AsGa6N2P3 (space group P1, no. 1) by r2SCAN+rVV10 (remark: doubtful: it includes the strain energy of another functional's geometry) => excess enthalpy over a mechanical mixture of Cmc21 Ga3P2N and Cmc21 Ga3As2N 2.833 meV atom⁻¹